Mg₄Sb₂O₉ (P3̄c1), Sb on the Mg site, Wyckoff position 4d (1/3, 2/3, 0.02)
functional: r2SCAN with HSE06 band edges
remark: further charges may be stable
transition level above valence band (+3/+1): 2.92 eV
transition level below conduction band (+3/+1): 1.91 eV

Ba₂ZnSi₂O₇ (C2/c), Mn-for-Zn substitution
functional: r2SCAN with HSE06 band edges
remark: further charges may be stable
zero phonon line (electron capture at charge +1): 3.68 eV
relaxation energy (electron capture at charge +1): 1.57 eV
mean phonon energy (electron capture at charge +1): 78 meV
lower bound on the Huang Rhys factor (electron capture at charge +1): 20.1
classical barrier to nonradiative capture (electron capture at charge +1): 0.71 eV
emission peak if radiative (electron capture at charge +1): 2.11 eV

Ca₄YS₅(101) slab (I4/mmm), S termination above Ca, S, Ca, S and Y and, on the other side, Ca termination above S, Ca, S and Y
functional: r²SCAN
mean surface energy: 1.10 J/m²
mean tensile surface stress averaged over directions: 0.5 N/m

wurtzite AlN (P63mc), O on N's site next to Sc on Al's site
functional: HSE06
binding energy (positive if they attract) (Fermi level at the valence band's top): 0.34 eV
binding energy (positive if they attract) (Fermi level at mid-gap): 0.34 eV
binding energy (positive if they attract) (Fermi level at the conduction band's bottom): 0.66 eV
binding energy (positive if they attract) (between neutral defects): 0.84 eV

ZnTi(BO₃)₂ (P2₁/c), Co-for-Zn substitution
functional: r2SCAN with HSE06 band edges
remark: further charges may be stable; Its formation energy is below zero at every Fermi level, so either the crystal takes up this defect in bulk, or a competing phase that would limit it isn't listed
emission width at 300 K (electron capture at charge +1): 0.64 eV

TmMn₂(0001) slab (P6₃/mmc), half a plane of Mn termination above Tm
functional: r²SCAN
work function: 2.97 eV

HfZr₃N₄ (R3̄m)
functional: r²SCAN
volume: 11.9 Å³ per atom

MnGaAl(101) slab (P4₂/mmc), half a plane of Mn termination above 2 Al and, on the other side, half a plane of Mn termination above 2 Ga
functional: r²SCAN
mean surface energy: 1.59 J/m²
mean tensile surface stress averaged over directions: 0.3 N/m